compound, symmetry, method, mean atoms-in-molecules (AIM) charge on Sr [e], mean atoms-in-molecules (AIM) charge on Pd [e], mean atoms-in-molecules (AIM) charge on Au [e]
AuPdSr, "C2/m, No. 12", DFT-r2SCAN, 1.42, -0.64, -0.77